First-principles data

AgHf$_{4}$S$_{8}$ (F-43m, No. 216); DFT (r2SCAN); main component V$_{zz}$ of the EFG tensor at Ag: 0.00 ×10²¹ V/m²